Relaxed structures from a DFT study of interstitial O near the interface of ZrO2/SiO2 on Si(001)

They can include metastable forms and reference structures, such as a clean host or a free molecule. Learned potentials proposed many of the starting structures, and made any amorphous part.

A periodic cell (H4O131Si122Zr33), relaxed in r2SCAN:
290
Lattice="10.8885 0 0 0 10.8885 0 1.0815 -0.3679 38.1182" pbc="T T T"
O 2.865 2.731 0.207
O 8.33 8.132 0.236
Si 9.473 9.289 0.312
Si 4.034 3.863 0.394
Si 2.013 7.053 0.402
Si 1.599 1.729 0.463
Si 7.212 6.986 0.519
Si 4.112 9.396 0.458
Si 7.521 1.811 0.622
Si 9.191 3.588 0.649
Si 0.252 8.153 1.577
Si 2.835 0.054 1.66
Si 5.685 2.782 1.721
Si 8.49 0.03 1.766
Si 8.312 5.397 1.829
Si 3.018 5.479 1.782
Si 5.642 8.201 1.777
Si 0.108 2.768 1.895
Si 4.276 1.377 3.029
Si 9.79 6.802 3.033
Si 1.537 9.533 3.04
Si 1.557 4.162 3.121
Si 7.037 9.578 3.088
Si 9.791 1.304 3.241
Si 6.94 4.117 3.207
Si 4.349 6.817 3.172
Si 5.634 0.028 4.431
Si 2.932 2.744 4.421
Si 2.919 8.198 4.431
Si 8.409 8.172 4.408
Si 8.358 2.716 4.487
Si 0.211 5.497 4.484
Si 0.264 10.84 4.535
Si 5.65 5.476 4.577
Si 1.611 1.377 5.832
Si 6.986 1.369 5.824
Si 4.255 4.088 5.843
Si 9.737 4.099 5.824
Si 7.063 6.844 5.846
Si 1.572 6.851 5.823
Si 4.289 9.548 5.812
Si 9.739 9.503 5.835
Si 2.954 0.023 7.205
Si 8.366 0.002 7.154
Si 0.218 2.732 7.176
Si 5.64 2.735 7.179
Si 2.913 5.477 7.176
Si 8.394 5.456 7.208
Si 0.209 8.164 7.204
Si 5.666 8.195 7.182
Si 9.719 1.365 8.519
Si 1.566 4.12 8.534
Si 7 4.087 8.541
Si 4.297 6.812 8.535
Si 1.571 9.533 8.542
Si 7.032 9.552 8.546
Si 4.318 1.385 8.566
Si 9.747 6.813 8.579
Si 5.697 0.028 9.91
Si 11.058 -0.018 9.873
Si 8.348 2.71 9.893
Si 2.958 2.789 9.879
Si 5.649 5.448 9.906
Si 11.1 5.446 9.926
Si 2.952 8.183 9.899
Si 8.37 8.182 9.92
Si 1.564 1.385 11.115
Si 9.684 4.088 11.236
Si 4.356 9.538 11.238
Si 7.028 1.362 11.33
Si 4.319 4.106 11.317
Si 1.586 6.822 11.26
Si 6.992 6.82 11.265
Si 9.706 9.54 11.311
Si 2.971 0.09 12.441
Si 11.06 2.658 12.474
Si 2.964 5.514 12.647
Si 8.341 5.464 12.618
Si 11.109 8.175 12.621
Si 8.328 -0.036 12.741
Si 5.678 2.729 12.703
Si 5.681 8.183 12.673
Si 1.527 4.042 13.754
Si 1.671 9.61 13.781
Si 4.28 1.311 13.978
Si 9.785 1.328 13.97
Si 9.733 6.818 13.978
Si 7.015 4.123 14.071
Si 4.255 6.915 14.087
Si 6.998 9.485 14.2
Si 2.62 2.515 15.107
Si 10.939 5.186 15.119
Si 0.557 0.183 15.2
Si 8.729 2.972 15.232
Si 3.276 8.765 15.255
Si 5.089 10.397 15.289
Si 5.849 5.762 15.356
Si 8.235 7.849 15.501
O 1.566 1.388 15.658
O 9.846 4.086 15.725
O 7.055 6.766 15.812
H 0.844 5.814 16.198
O 3.052 3.34 16.44
O 8.169 2.197 16.557
O 11.188 10.232 16.589
H 5.361 -0.06 16.691
O 2.474 8.622 16.712
O 5.11 5.399 16.763
O 8.902 8.111 16.988
Si 1.274 9.344 17.558
Si 2.579 3.388 17.987
O 6.464 3.544 17.955
O 10.012 5.92 18.016
Si 7.857 2.722 18.056
O 1.056 3.986 18.103
Si 5.302 4.647 18.171
Si 9.772 7.51 18.229
O 11.216 8.24 18.263
O 9.219 3.481 18.544
O 2.657 1.899 18.586
O 3.812 4.21 18.678
Si 10.493 4.507 18.674
O 1.969 10.251 18.7
O 7.473 1.497 19.01
O 5.924 5.582 19.338
Si 2.059 0.749 19.532
O 8.989 7.752 19.656
O 11.448 1.25 19.923
O 6.65 10.088 20.017
O 10.731 4.765 20.244
Si 7.538 0.545 20.299
O 9.127 0.236 20.504
Si 6.372 5.188 20.849
O 2.946 0.554 20.865
Si 10.398 1.015 21.105
O 7.822 4.539 21.104
Si 9.184 8.004 21.253
Zr 5.959 8.8 21.34
O 5.287 4.136 21.476
O 6.355 6.652 21.565
O 10.371 8.958 21.607
O 7.074 1.218 21.685
O 3.255 5.732 21.749
O 10.035 2.405 21.925
Zr 9.719 4.464 21.857
O 4.11 8.213 21.949
O 9.315 6.598 22.103
O 7.843 8.592 22.069
O 2.842 3.125 22.18
Si 3.896 4.33 22.245
O 1.518 7.633 22.244
O 11.078 0.28 22.387
Si 2.997 7.153 22.458
O 5.343 10.286 22.622
Zr 3.139 1.002 22.786
O 11.3 4.818 23.195
Zr 0.667 9.204 23.19
O 2.562 9.931 23.34
Zr 7.579 6.631 23.39
Zr 6.589 0.843 23.584
O 4.88 1.935 23.608
O 1.622 1.802 23.827
O 3.868 4.534 23.91
O 6.462 4.997 23.892
Zr 10.438 1.53 24.035
O 8.86 4.872 23.992
O 8.422 1.987 24.064
O 3.333 7.174 24.126
O 5.876 7.611 24.115
Zr 1.842 3.825 24.219
Zr 4.417 9.189 24.205
Zr 10.429 6.013 24.821
O 8.746 7.462 24.838
O 11.466 7.825 24.778
O 10.638 10.598 24.821
O 6.233 10.131 24.945
O 3.708 0.295 25.142
Zr 7.522 3.614 25.116
Zr 5.026 5.918 25.069
O 10.981 3.098 25.324
O 6.568 1.675 25.583
O 1.388 5.464 25.56
Zr 4.518 2.222 25.724
O 2.701 3.037 25.996
O 5.592 4.002 26.03
Zr 2.139 7.305 26.14
O 3.727 8.754 26.14
O 6.732 6.241 26.385
O 3.77 6.02 26.633
O 8.598 9.788 26.578
O 9.789 5.988 26.705
Zr 8.309 7.596 26.848
Zr 6.778 10.604 26.842
Zr 10.514 10.422 26.905
O 1.471 0.796 26.969
O 8.005 3.746 27.022
O 1.287 9.135 26.991
Zr 3.025 10.472 27.014
O 9.944 1.48 27.131
Zr 0.938 2.75 27.244
O 4.692 0.941 27.399
O 6.554 8.732 27.622
Zr 6.503 4.926 27.993
O 9.979 7.973 28.108
O 7.296 1.113 28.229
O 1.883 6.871 28.199
O 10.39 3.932 28.34
Zr 8.888 2.484 28.523
O 2.234 3.771 28.477
O 4.876 3.73 28.558
Zr 3.372 5.464 28.643
O 8.015 6.215 28.676
Zr 9.954 5.886 28.886
O 5.224 6.39 28.97
O 2.708 9.726 29.024
O 10.594 10.362 29.02
Zr 11.707 8.54 29.133
Zr 5.586 1.882 29.174
O 0.91 1.872 29.526
O 7.264 3.456 29.521
Zr 5.848 8.298 29.509
O 5.343 10.357 29.513
O 3.775 1.517 30.056
O 11.031 6.98 30.279
O 9.258 1.884 30.443
Zr 2.353 2.954 30.384
O 2.946 5.093 30.555
O 7.453 8.319 30.558
Zr 3.656 10.343 30.626
Zr 10.891 0.503 30.77
O 9.519 4.661 30.937
O 6.275 1.44 31.101
O 4.492 8.489 31.058
O 0.915 9.407 31.064
O 5.764 2.741 31.569
Zr 7.927 3.217 31.551
O 1.975 0.923 31.797
O 1.034 3.745 31.809
Si 7.719 8.498 32.14
Si 10.556 4.538 32.158
O 7.105 4.96 32.257
O 3.437 3.414 32.367
O 2.425 7.275 32.434
O 9.176 7.938 32.44
Zr 11.162 7.947 32.359
O 9.873 0.144 32.494
O 7.449 10.037 32.544
Zr 2.47 5.248 32.638
O 11.208 5.871 32.799
Si 4.73 2.688 32.915
O 6.534 7.637 32.936
O 3.253 9.887 32.851
O 7.868 1.824 32.965
Si 8.41 0.318 33.167
Si 2.764 0.507 33.177
O 4.28 1.172 33.189
O 4.776 5.979 33.156
Zr 4.115 7.99 33.16
O 9.813 3.63 33.306
Si 6.426 5.978 33.274
O 5.419 3.418 34.173
O 11.227 8.779 34.165
O 1.951 0.8 34.513
O 2.429 5.255 34.609
O 7.242 5.883 34.688
O 8.272 0.104 34.788
Si 10.018 3.472 34.957
O 3.439 7.65 35.018
O 11.539 2.9 35.309
O 8.832 2.548 35.522
O 9.68 4.951 35.511
O 9.29 7.505 35.459
O 3.499 2.557 35.597
Si 2.461 6.492 35.65
Si 10.778 8.187 35.593
Si 1.971 1.954 35.667
Si 5.12 2.84 35.688
Si 8.521 6.094 35.676
Si 7.839 1.288 35.8
O 6.225 1.63 35.778
O 11.853 7.037 35.96
O 10.817 9.263 36.839
O 5.446 3.846 36.92
O 1.88 1.247 37.127
O 2.892 5.902 37.105
O 7.879 6.026 37.17
O 8.17 0.798 37.294
H 10.762 3.636 37.439
H 5.84 9.605 37.366
O 4.113 7.892 38.097

A periodic cell (H4O131Si122Zr33), relaxed in r2SCAN:
290
Lattice="10.8885 0 0 0 10.8885 0 1.0815 -0.3679 38.1182" pbc="T T T"
O 2.865 2.73 0.206
O 8.33 8.132 0.235
Si 9.473 9.288 0.312
Si 4.034 3.862 0.394
Si 2.013 7.053 0.402
Si 1.599 1.729 0.462
Si 7.212 6.986 0.519
Si 4.112 9.396 0.457
Si 7.521 1.811 0.622
Si 9.191 3.587 0.649
Si 0.252 8.152 1.577
Si 2.834 0.053 1.659
Si 5.685 2.781 1.721
Si 8.49 0.03 1.766
Si 8.311 5.396 1.829
Si 3.018 5.479 1.781
Si 5.642 8.201 1.776
Si 0.108 2.768 1.894
Si 4.276 1.377 3.028
Si 9.789 6.802 3.033
Si 1.537 9.532 3.04
Si 1.557 4.162 3.12
Si 7.038 9.578 3.088
Si 9.791 1.303 3.241
Si 6.94 4.116 3.206
Si 4.349 6.817 3.172
Si 5.634 0.027 4.431
Si 2.932 2.744 4.421
Si 2.919 8.197 4.431
Si 8.409 8.172 4.407
Si 8.357 2.715 4.486
Si 0.211 5.496 4.484
Si 0.264 10.84 4.534
Si 5.65 5.475 4.576
Si 1.611 1.376 5.832
Si 6.986 1.369 5.823
Si 4.255 4.087 5.843
Si 9.737 4.098 5.823
Si 7.063 6.843 5.846
Si 1.572 6.85 5.822
Si 4.289 9.547 5.811
Si 9.739 9.503 5.835
Si 2.954 0.023 7.204
Si 8.366 0.002 7.154
Si 0.218 2.732 7.175
Si 5.64 2.734 7.179
Si 2.913 5.476 7.175
Si 8.394 5.456 7.207
Si 0.209 8.164 7.203
Si 5.666 8.194 7.181
Si 9.719 1.365 8.518
Si 1.566 4.119 8.533
Si 7 4.087 8.54
Si 4.297 6.812 8.534
Si 1.572 9.532 8.541
Si 7.032 9.552 8.545
Si 4.318 1.384 8.566
Si 9.747 6.813 8.579
Si 5.697 0.028 9.91
Si 11.058 -0.018 9.873
Si 8.348 2.71 9.893
Si 2.958 2.788 9.878
Si 5.649 5.448 9.905
Si 11.1 5.446 9.926
Si 2.952 8.182 9.898
Si 8.37 8.181 9.919
Si 1.564 1.384 11.115
Si 9.684 4.087 11.236
Si 4.356 9.538 11.238
Si 7.028 1.361 11.33
Si 4.319 4.106 11.317
Si 1.586 6.822 11.26
Si 6.992 6.819 11.265
Si 9.706 9.54 11.31
Si 2.971 0.089 12.441
Si 11.06 2.658 12.473
Si 2.964 5.514 12.647
Si 8.341 5.464 12.618
Si 11.109 8.175 12.62
Si 8.328 -0.036 12.74
Si 5.678 2.729 12.703
Si 5.681 8.183 12.673
Si 1.527 4.042 13.753
Si 1.671 9.61 13.781
Si 4.28 1.311 13.977
Si 9.785 1.328 13.969
Si 9.733 6.818 13.978
Si 7.015 4.122 14.071
Si 4.255 6.915 14.087
Si 6.998 9.485 14.199
Si 2.62 2.515 15.107
Si 10.94 5.186 15.118
Si 0.557 0.183 15.199
Si 8.729 2.972 15.232
Si 3.276 8.765 15.255
Si 5.089 10.397 15.289
Si 5.849 5.762 15.355
Si 8.235 7.849 15.501
O 1.566 1.388 15.657
O 9.847 4.086 15.725
O 7.056 6.766 15.811
H 0.845 5.814 16.198
O 3.052 3.34 16.44
O 8.169 2.197 16.557
O 11.188 10.232 16.589
H 5.362 -0.061 16.691
O 2.474 8.623 16.712
O 5.11 5.399 16.762
O 8.901 8.111 16.987
Si 1.274 9.344 17.558
Si 2.579 3.388 17.987
O 6.465 3.545 17.955
O 10.012 5.92 18.015
Si 7.857 2.722 18.056
O 1.057 3.986 18.103
Si 5.302 4.647 18.17
Si 9.772 7.511 18.229
O 11.216 8.241 18.263
O 9.22 3.482 18.543
O 2.657 1.899 18.585
O 3.813 4.21 18.677
Si 10.493 4.508 18.674
O 1.969 10.252 18.7
O 7.473 1.498 19.01
O 5.924 5.583 19.338
Si 2.059 0.749 19.532
O 8.989 7.753 19.656
O 11.449 1.25 19.923
O 6.651 10.089 20.017
O 10.731 4.766 20.244
Si 7.538 0.546 20.298
O 9.128 0.237 20.503
Si 6.372 5.189 20.849
O 2.946 0.555 20.865
Si 10.398 1.016 21.105
O 7.822 4.539 21.104
Si 9.184 8.005 21.253
Zr 5.959 8.801 21.34
O 5.287 4.136 21.476
O 6.355 6.653 21.564
O 10.371 8.958 21.606
O 7.074 1.218 21.684
O 3.255 5.732 21.748
O 10.035 2.405 21.924
Zr 9.719 4.465 21.857
O 4.11 8.213 21.949
O 9.315 6.598 22.102
O 7.843 8.593 22.069
O 2.842 3.125 22.18
Si 3.896 4.331 22.244
O 1.518 7.634 22.244
O 11.077 0.281 22.387
Si 2.997 7.154 22.457
O 5.342 10.287 22.622
Zr 3.139 1.003 22.786
O 11.3 4.818 23.195
Zr 0.667 9.204 23.189
O 2.562 9.931 23.339
Zr 7.579 6.632 23.389
Zr 6.589 0.844 23.583
O 4.88 1.936 23.608
O 1.622 1.802 23.827
O 3.868 4.535 23.91
O 6.462 4.998 23.891
Zr 10.438 1.531 24.035
O 8.86 4.872 23.992
O 8.422 1.988 24.063
O 3.333 7.175 24.125
O 5.876 7.612 24.115
Zr 1.842 3.825 24.219
Zr 4.417 9.19 24.204
Zr 10.429 6.013 24.821
O 8.747 7.462 24.837
O 11.466 7.825 24.777
O 10.638 10.598 24.821
O 6.233 10.131 24.945
O 3.708 0.296 25.141
Zr 7.521 3.614 25.116
Zr 5.026 5.919 25.069
O 10.981 3.098 25.324
O 6.568 1.676 25.583
O 1.388 5.465 25.559
Zr 4.518 2.222 25.724
O 2.701 3.037 25.996
O 5.592 4.003 26.029
Zr 2.139 7.305 26.139
O 3.727 8.755 26.139
O 6.733 6.242 26.385
O 3.77 6.021 26.633
O 8.598 9.789 26.578
O 9.789 5.989 26.705
Zr 8.309 7.596 26.848
Zr 6.778 10.604 26.842
Zr 10.514 10.422 26.905
O 1.471 0.797 26.969
O 8.005 3.746 27.021
O 1.287 9.135 26.991
Zr 3.025 10.472 27.013
O 9.944 1.48 27.131
Zr 0.938 2.75 27.244
O 4.692 0.941 27.399
O 6.554 8.733 27.622
Zr 6.503 4.926 27.993
O 9.979 7.973 28.108
O 7.296 1.114 28.229
O 1.883 6.871 28.199
O 10.389 3.932 28.34
Zr 8.888 2.484 28.523
O 2.234 3.771 28.477
O 4.876 3.73 28.557
Zr 3.371 5.464 28.643
O 8.015 6.215 28.676
Zr 9.954 5.886 28.886
O 5.224 6.39 28.97
O 2.708 9.727 29.024
O 10.594 10.363 29.02
Zr 11.707 8.54 29.133
Zr 5.586 1.882 29.174
O 0.909 1.872 29.526
O 7.264 3.456 29.521
Zr 5.848 8.299 29.508
O 5.343 10.357 29.512
O 3.775 1.518 30.055
O 11.031 6.98 30.279
O 9.257 1.884 30.443
Zr 2.353 2.954 30.384
O 2.946 5.093 30.554
O 7.452 8.318 30.558
Zr 3.656 10.344 30.626
Zr 10.891 0.504 30.77
O 9.518 4.661 30.937
O 6.275 1.44 31.1
O 4.491 8.49 31.058
O 0.914 9.407 31.064
O 5.763 2.742 31.568
Zr 7.927 3.218 31.551
O 1.975 0.923 31.797
O 1.034 3.745 31.808
Si 7.719 8.498 32.139
Si 10.556 4.539 32.158
O 7.105 4.96 32.257
O 3.436 3.414 32.367
O 2.425 7.275 32.434
O 9.175 7.939 32.439
Zr 11.161 7.947 32.358
O 9.872 0.144 32.494
O 7.448 10.037 32.543
Zr 2.47 5.248 32.638
O 11.208 5.871 32.799
Si 4.729 2.688 32.915
O 6.533 7.638 32.936
O 3.252 9.887 32.851
O 7.867 1.824 32.965
Si 8.409 0.318 33.166
Si 2.763 0.507 33.176
O 4.279 1.172 33.188
O 4.775 5.979 33.156
Zr 4.114 7.99 33.16
O 9.813 3.63 33.306
Si 6.426 5.978 33.274
O 5.418 3.418 34.173
O 11.227 8.779 34.165
O 1.95 0.8 34.513
O 2.429 5.255 34.609
O 7.241 5.883 34.688
O 8.271 0.103 34.787
Si 10.017 3.472 34.956
O 3.438 7.65 35.017
O 11.538 2.9 35.308
O 8.832 2.547 35.521
O 9.679 4.951 35.511
O 9.289 7.505 35.458
O 3.499 2.556 35.597
Si 2.46 6.492 35.649
Si 10.777 8.186 35.592
Si 1.97 1.953 35.667
Si 5.12 2.84 35.687
Si 8.52 6.094 35.676
Si 7.838 1.288 35.799
O 6.224 1.629 35.778
O 11.852 7.035 35.959
O 10.817 9.262 36.838
O 5.445 3.846 36.919
O 1.88 1.247 37.126
O 2.891 5.902 37.104
O 7.878 6.026 37.17
O 8.169 0.798 37.294
H 10.762 3.636 37.438
H 5.84 9.605 37.366
O 4.113 7.891 38.097

A periodic cell (H4O131Si122Zr33), relaxed in r2SCAN:
290
Lattice="10.8885 0 0 0 10.8885 0 1.0815 -0.3679 38.1182" pbc="T T T"
O 2.821 2.74 0.195
O 8.29 8.117 0.216
Si 9.426 9.28 0.281
Si 1.562 1.729 0.439
Si 3.973 3.891 0.373
Si 1.96 7.054 0.418
Si 4.071 9.384 0.443
Si 7.184 6.962 0.514
Si 7.463 1.816 0.572
Si 9.149 3.586 0.623
Si 2.8 0.054 1.639
Si 0.205 8.164 1.573
Si 8.437 0.033 1.721
Si 5.639 2.796 1.687
Si 8.285 5.387 1.83
Si 2.97 5.482 1.792
Si 5.605 8.187 1.757
Si 0.067 2.764 1.87
Si 4.242 1.382 3.004
Si 9.756 6.802 3.029
Si 1.502 9.539 3.028
Si 1.512 4.155 3.114
Si 7.001 9.574 3.062
Si 9.744 1.298 3.21
Si 6.9 4.109 3.192
Si 4.314 6.816 3.167
Si 5.601 0.029 4.409
Si 2.897 2.74 4.407
Si 2.884 8.201 4.421
Si 8.373 8.174 4.395
Si 0.222 -0.043 4.516
Si 8.321 2.71 4.47
Si 0.177 5.495 4.48
Si 5.617 5.473 4.567
Si 1.575 1.375 5.818
Si 6.954 1.363 5.81
Si 4.223 4.083 5.832
Si 9.701 4.095 5.812
Si 1.543 6.848 5.814
Si 7.031 6.843 5.836
Si 9.708 9.502 5.823
Si 4.258 9.55 5.798
Si 8.337 0 7.145
Si 2.923 0.024 7.193
Si 5.611 2.732 7.168
Si 11.077 2.733 7.165
Si 2.886 5.475 7.167
Si 8.364 5.455 7.198
Si 5.636 8.196 7.171
Si 11.068 8.164 7.194
Si 9.693 1.363 8.509
Si 1.539 4.118 8.527
Si 6.974 4.084 8.532
Si 4.272 6.811 8.526
Si 1.546 9.53 8.533
Si 7.005 9.549 8.539
Si 4.29 1.382 8.558
Si 9.722 6.81 8.571
Si 5.672 0.027 9.904
Si 11.034 -0.018 9.865
Si 8.326 2.709 9.887
Si 2.934 2.788 9.873
Si 5.626 5.448 9.898
Si 11.077 5.446 9.921
Si 2.929 8.181 9.891
Si 8.347 8.179 9.914
Si 1.542 1.382 11.11
Si 9.665 4.084 11.234
Si 4.335 9.535 11.234
Si 7.008 1.36 11.325
Si 4.298 4.106 11.311
Si 1.566 6.822 11.256
Si 6.971 6.815 11.261
Si 9.686 9.539 11.305
Si 2.949 0.087 12.437
Si 11.045 2.657 12.474
Si 2.947 5.515 12.645
Si 8.322 5.46 12.617
Si 11.092 8.177 12.617
Si 8.312 -0.036 12.737
Si 5.661 2.73 12.698
Si 5.664 8.182 12.671
Si 1.516 4.04 13.755
Si 1.654 9.608 13.785
Si 4.264 1.309 13.968
Si 9.771 1.325 13.971
Si 9.718 6.816 13.972
Si 6.999 4.118 14.075
Si 4.242 6.914 14.087
Si 6.987 9.482 14.197
Si 2.615 2.516 15.109
Si 10.926 5.186 15.114
Si 0.547 0.185 15.207
Si 8.718 2.968 15.237
Si 3.266 8.767 15.255
Si 5.078 10.399 15.281
Si 5.838 5.764 15.358
Si 8.229 7.847 15.503
O 1.554 1.394 15.657
O 9.832 4.088 15.723
O 7.047 6.767 15.809
H 0.83 5.817 16.192
O 3.064 3.326 16.445
O 8.176 2.192 16.571
O 11.19 10.244 16.606
H 5.347 -0.055 16.682
O 2.475 8.635 16.718
O 5.104 5.41 16.77
O 8.903 8.102 16.989
Si 1.279 9.355 17.571
O 6.486 3.568 17.947
Si 2.595 3.382 17.994
O 10.026 5.919 18.022
Si 7.869 2.732 18.066
O 1.073 3.984 18.1
Si 5.314 4.658 18.176
Si 9.779 7.51 18.232
O 11.219 8.246 18.266
O 9.238 3.481 18.549
O 2.67 1.897 18.605
O 3.829 4.205 18.683
Si 10.512 4.508 18.677
O 1.977 10.253 18.72
O 7.465 1.526 19.037
O 5.939 5.593 19.343
Si 2.079 0.748 19.558
O 9.001 7.75 19.663
O 0.583 1.249 19.956
O 6.66 10.105 20.038
O 10.762 4.766 20.246
Si 7.547 0.565 20.318
O 9.137 0.252 20.502
Si 6.41 5.209 20.849
O 2.969 0.559 20.892
Si 10.404 1.02 21.124
O 7.863 4.562 21.1
Si 9.224 8.013 21.255
Zr 5.994 8.818 21.369
O 5.336 4.153 21.491
O 6.398 6.674 21.563
O 10.427 8.955 21.582
O 7.094 1.223 21.715
O 3.295 5.744 21.734
O 10.055 2.413 21.94
Zr 9.757 4.469 21.863
O 4.144 8.227 21.95
O 9.361 6.612 22.119
O 7.891 8.611 22.081
O 2.909 3.126 22.201
Si 3.942 4.352 22.251
O 1.556 7.638 22.251
O 11.048 0.27 22.415
Si 3.037 7.16 22.458
O 5.349 10.319 22.648
Zr 3.214 1.009 22.811
O 11.344 4.803 23.202
Zr 0.705 9.208 23.189
Zr 7.621 6.65 23.396
O 2.593 9.944 23.357
Zr 6.623 0.847 23.62
O 4.937 1.961 23.69
O 1.657 1.787 23.807
O 3.9 4.577 23.907
O 6.506 5.024 23.903
O 8.901 4.872 23.996
Zr 10.473 1.523 24.058
O 8.455 1.984 24.082
O 3.371 7.183 24.127
O 5.912 7.63 24.108
Zr 1.898 3.808 24.22
Zr 4.451 9.197 24.225
Zr 10.473 6.016 24.813
O 11.504 7.826 24.78
O 8.773 7.461 24.862
O 10.688 10.59 24.85
O 6.283 10.131 24.969
Zr 7.561 3.618 25.114
Zr 5.061 5.932 25.073
O 3.759 0.291 25.176
O 11.043 3.075 25.339
O 6.635 1.665 25.645
O 1.426 5.454 25.554
Zr 4.588 2.192 25.838
O 2.762 3.013 25.988
O 5.642 4.012 26.019
Zr 2.174 7.286 26.142
O 3.765 8.725 26.143
O 6.744 6.277 26.416
O 3.801 5.998 26.641
O 8.639 9.764 26.622
O 9.842 6.003 26.702
Zr 6.831 -0.242 26.867
Zr 8.342 7.593 26.879
Zr 10.561 10.389 26.92
O 1.531 0.767 27.01
O 8.059 3.744 27.013
O 1.337 9.108 27.018
Zr 3.084 10.436 27.039
O 9.992 1.45 27.143
Zr 1.004 2.72 27.25
O 4.787 0.826 27.454
O 6.535 8.81 27.709
Zr 6.547 4.907 27.983
O 10.031 7.973 28.129
O 1.9 6.819 28.199
O 7.334 1.124 28.317
O 10.462 3.92 28.326
Zr 8.959 2.474 28.537
O 4.967 3.622 28.52
O 2.323 3.715 28.471
Zr 3.392 5.438 28.649
O 8.08 6.19 28.651
Zr 10.019 5.871 28.866
O 5.252 6.354 28.991
O 2.856 9.622 29.022
O 10.671 10.347 29.046
Zr 0.889 8.518 29.151
Zr 5.642 1.851 29.331
O 7.39 3.523 29.528
O 0.943 1.856 29.551
Zr 5.821 8.29 29.561
O 5.478 10.456 29.852
O 3.752 1.441 29.957
O 11.086 6.954 30.278
O 9.301 1.855 30.444
Zr 2.429 2.922 30.41
O 2.907 5.071 30.55
O 7.427 8.109 30.581
Zr 3.65 10.329 30.692
Zr 10.946 0.5 30.771
O 9.594 4.625 30.928
O 4.457 8.433 31.086
O 0.975 9.366 31.085
O 5.806 2.606 31.265
Zr 7.907 3.322 31.52
O 2.076 0.889 31.792
O 1.098 3.596 31.894
Si 10.625 4.437 32.154
O 7.046 4.99 32.212
Si 7.755 8.238 32.152
O 3.634 3.346 32.27
Zr 11.215 7.824 32.338
O 7.695 1.426 32.426
O 9.207 7.667 32.416
O 9.919 0.114 32.541
O 2.429 7.192 32.47
O 7.559 9.776 32.579
Zr 2.613 5.115 32.694
Si 5.06 2.63 32.769
O 11.279 5.755 32.802
O 3.304 9.886 32.911
O 6.512 7.533 32.996
Si 8.448 0.091 33.14
Si 2.884 0.547 33.191
O 4.408 1.162 33.155
O 9.745 3.539 33.248
O 4.708 5.934 33.171
Zr 4.073 7.969 33.19
O 6.92 2.304 33.319
Si 6.35 5.894 33.325
O 11.15 8.724 34.125
O 5.282 3.558 34.16
O 2.001 0.822 34.487
O 8.117 0.21 34.709
O 2.41 5.201 34.65
O 7.19 5.768 34.715
Si 9.968 3.448 34.917
O 3.394 7.61 35.045
O 11.466 2.853 35.275
O 9.672 4.943 35.44
O 9.214 7.479 35.443
O 8.74 2.584 35.476
O 3.411 2.631 35.615
Si 10.715 8.145 35.562
Si 1.931 1.959 35.653
Si 5.016 2.954 35.652
Si 8.486 6.046 35.668
Si 2.405 6.456 35.666
Si 7.701 1.371 35.767
O 6.102 1.722 35.816
O 11.786 6.994 35.931
O 10.762 9.233 36.799
O 5.344 3.938 36.91
O 1.835 1.237 37.106
O 2.808 5.889 37.136
O 8.094 0.829 37.232
O 7.879 5.961 37.172
H 5.795 9.585 37.345
H 10.713 3.656 37.415
O 4.068 7.879 38.091
